Computed values

PBEsol gives Pb3CdTe4 [Imma] (-0.8% biaxial strain in the (100) plane) a strain energy per atom of 1.831 meV/atom and a ⟨σ_∥⟩ (tension positive) of -1.106 GPa.

Stillinger-Weber (force field) predicts that a sheet of MoSe2 (+2.4% uniaxial strain in its plane, at right angles to a shortest lattice vector) has a strain energy per atom of 5.738 meV/atom and a uniaxial stress (tension positive) of 2.404 N/m.

GFN1-xTB (tight binding) gives Ni7PdSi8 [Cm] (-3% biaxial strain in the (001) plane, other dimensions held) (remark: doubtful: it relaxed to a cell whose proportions differ from the given one's by over 8%) a strain energy per atom of 19.08 meV/atom and a ⟨σ_∥⟩ (tension positive) of -7.924 GPa.

PET-OMAD-S (machine-learned potential) gives Al2Au [I4/mcm] (+0.75% biaxial strain in the (110) plane) a strain energy per atom of 0.625 meV/atom and a ⟨σ_∥⟩ (tension positive) of 0.735 GPa.

CHGNet 0.3.0 (machine-learned potential) gives ordered ZnS0.75Se0.25 [P3m1] (+1.5% biaxial strain in the (11-20) plane, other dimensions held) a strain energy per atom of 3.759 meV/atom and a ⟨σ_∥⟩ (tension positive) of 1.889 GPa.

MACE-MPA-0 (machine-learned potential) gives beta-quartz O2Si (+0.8% biaxial strain in the (10-10) plane) a strain energy per atom of 1.202 meV/atom and a ⟨σ_∥⟩ (tension positive) of 1.717 GPa.

Stillinger-Weber (force field) gives ordered CdSe0.5S0.5 [Pmn21] (+1.5% biaxial strain in the (001) plane) a strain energy per atom of 3.770 meV/atom and a ⟨σ_∥⟩ (tension positive) of 1.509 GPa.

r2SCAN gives HfN3NbZr [I4mm] (+2% biaxial strain in the (110) plane, other dimensions held) a strain energy per atom of 18.20 meV/atom and a ⟨σ_∥⟩ (tension positive) of 12.43 GPa.

vdW-DF-cx predicts that CdMgSSe [P3m1] (+2.4% biaxial strain in the (10-10) plane, other dimensions held) has a strain energy per atom of 10.10 meV/atom and a ⟨σ_∥⟩ (tension positive) of 2.456 GPa.

PET-MAD-S 1.6 (machine-learned potential) predicts that ordered BiTe0.25Se0.75 [R-3m] (+2% biaxial strain in the (0001) plane) has a strain energy per atom of 3.434 meV/atom and a ⟨σ_∥⟩ (tension positive) of 1.152 GPa.

rigid-ion Morse (force field) predicts that ordered Mg0.25Zn0.75O [Cm] (-1% uniaxial strain along [001]) has a strain energy per atom of 0.353 meV/atom and a uniaxial stress (tension positive) of -0.961 GPa.

PBE gives LuNi3Sb3Y2 [P3m1] (+2% uniaxial strain along [11-20], other dimensions held) a strain energy per atom of 4.065 meV/atom and a uniaxial stress (tension positive) of 3.098 GPa.